formula, system, functional, remark, log10 of the forward rate constant in s⁻¹ (200 °C), log10 of the forward rate constant in s⁻¹ (300 °C), log10 of the forward rate constant in s⁻¹ (400 °C)
reaction Ru(dmbd)(CO)3* → Ru(CH3C(CH)C(CH2)CH3)(CO)3* + H* on Ru(0001) precovered with 7.5 O per nm², "1.59 nm² cell, dmbd: 2,3-dimethylbutadiene", harmonic transition-state theory on rev-vdW-DF2, "this method missed its lab check on clean surfaces' barriers; an adsorbed state may be short-lived; may be too fast, as any rise to the separated fragments isn't counted", 4.4, 6.1, 7.3